{"compound": "Al3GaC2O2", "space_group": "Pm", "method": "r²SCAN+D3(BJ)", "remark": "doubtful: it includes the strain energy of another functional's geometry", "energy of mixing ΔE_mix (reference states: Ga₂CO and Al₂CO, both in space group R3m) [meV atom⁻¹]": -23.23}